Computed values

When the band of the rock of CH2 bonded to C and Si (mixed with the antisymmetric Si-O stretch of O bonded to C and Si; one mode per cell) at the reacting site after the step O-H* + Si(nPr)(OMe)3 → O-Si(nPr)(OMe)2* + MeOH on α-cristobalite SiO2(101) surface with 4.9 single silanol groups per nm² (1.6 nm² per periodic cell) is calculated with rev-vdW-DF2 (remark: such values missed their lab check in r2SCAN+rVV10; the product may have lower forms; less sure, as it couples to atoms that were held), the vibrational frequency in the harmonic approximation is 692 1/cm.

When the band of the skeletal bend at N bonded to two C and Hf (mixed with the skeletal bend at Hf bonded to N and six O; the lower in wavenumber of 2 such; one mode per cell) at the reacting site after the step SiMe2(NMe2)2 → SiMe2(NMe2)* + NMe2* on adsorbate-free monoclinic HfO2(-111) (1.3 nm² per periodic cell) is calculated with DFT (PBEsol) (remark: such values missed their lab check in r2SCAN+rVV10; the product may have lower forms; less sure, as it couples to atoms that were held), the vibrational frequency in the harmonic approximation is 335 1/cm.

When the band of the rock of CH3 bonded to Si (mixed with the antisymmetric Si-C stretch of CH3 bonded to Si; the 2nd highest in wavenumber of 3 such; 2 modes per cell) at the reacting site after the step O-H* + SiMe3(NMe2) → O-SiMe3* + HNMe2 on amorphous InGaZnO4 surface model (OH coverage = 6.9 nm⁻²) (1.2 nm² per periodic cell) is calculated with rev-vdW-DF2 (remark: such values missed their lab check in r2SCAN+rVV10; one small patch, and a learned potential made the glass; the product may have lower forms), the harmonic vibrational frequency (intensity-weighted average) is 733 1/cm.

When the band of the N-H stretch of hydrogen-bonded NH bonded to two Si (one mode per cell) at the reacting site after the step N-H* + SiMe3(NMe2) → N-SiMe3* + HNMe2 on β-Si3N4(10-10) with 4.5 NH2 and 4.5 NH per nm² (1.3 nm² cell) is calculated with HSE06-D3(BJ) (remark: such values missed their lab check in r2SCAN+rVV10; the product may have lower forms), the vibrational frequency in the harmonic approximation is 3405 1/cm.